crystal & symmetry & method & remark & formation enthalpy [eV/atom] \\
\hline
Ti4WC4 & I4/m & optB88-vdW & doubtful: it includes the strain energy of another functional's geometry & -0.80 \\
tetragonal Cs$_{2}$N$_{3}$I & P4/mbm & PET-MAD-S 1.6 (machine-learned potential) & - & -0.82 \\
cubic NaKTe & F$\bar{4}$3m & RPA@r²SCAN & - & -1.13 \\
orthorhombic MgTa$_{2}$O$_{5}$ & Cmcm & r²SCAN+rVV10 & doubtful: it includes the strain energy of another functional's geometry & -2.67 \\